Simulation summary

| crystal | symmetry | system | functional | remark | static dielectric constant ε$_{0}$ |
|---|---|---|---|---|---|
| Rb$_{2}$LiIrBr$_{6}$ | P-3m1, no. 164 | -2.4% biaxial strain in the (11-20) plane | DFT (PBEsol) | - | 8.4 |
| GaAl$_{2}$BP$_{4}$ | R3m, no. 160 | -1.2% biaxial strain in the (0001) plane | DFT (PBEsol) | doubtful | 11.3 |
| orthorhombic BaSi$_{2}$ | Pnma, no. 62 | +1.5% uniaxial strain along [001], other dimensions held | DFT (PBEsol) | doubtful | 20.3 |
| CaIn$_{2}$PbBr$_{6}$ | R3, no. 146 | - | DFT (PBEsol) | - | 14.4 |
| La$_{4}$N$_{2}$Te$_{3}$ | C2/c, no. 15 | - | DFT (PBEsol) | doubtful | 20.4 |
| TlZnF$_{3}$ | Pm-3m, no. 221 | - | DFT (PBEsol) | - | 22.1 |
| BaCd$_{2}$F$_{6}$ | Immm, no. 71 | - | r2SCAN meta-GGA | - | 9.5 |
| enargite-type Cu$_{3}$PS$_{4}$ | - | -1.5% biaxial strain in the (010) plane, other dimensions held | r2SCAN meta-GGA | - | 9.8 |